- LiFePb2O6 (R3), neutral V_{Li}, relative to the pure elements, supercell of 40 atoms: hybrid DFT (HSE06) (remark: doubtful: it includes the strain energy of another functional's geometry) energy of formation 3.58 eV
- W3Au (Pm-3n): optB86b-vdW (remark: doubtful: it includes the strain energy of another functional's geometry) E_form 0.33 eV/atom